{"compound": "CuZn2GaS4", "space_group": "I-42m, no. 121", "system": "zinc antisite on the gallium site", "method": "r²SCAN with HSE06 band edges", "N_unpaired (q = 0)": 1, "N_unpaired (q = -1)": 0.00}
{"compound": "orthorhombic yttrium tungstate", "system": "tungsten antisite on the yttrium site", "method": "r²SCAN with HSE06 band edges", "remark": "further charges may be stable", "N_unpaired (q = +3)": 0.00, "N_unpaired (q = +2)": 1, "N_unpaired (q = +1)": 2, "N_unpaired (q = 0)": 3}
{"compound": "Rb2GeS3", "space_group": "C2/m, no. 12", "system": "sulfur antisite on the germanium site", "method": "r²SCAN+rVV10 with HSE06 band edges", "N_unpaired (q = +2)": 0.00, "N_unpaired (q = +1)": 1, "N_unpaired (q = 0)": 0.00, "N_unpaired (q = -1)": 1, "N_unpaired (q = -2)": 0.00}
{"compound": "tin(II) oxide carbodiimide", "space_group": "Pccn, no. 56", "system": "nitrogen antisite on the oxygen site", "method": "r²SCAN with HSE06 band edges", "remark": "further charges may be stable", "N_unpaired (q = 0)": 1, "N_unpaired (q = -1)": 0.00}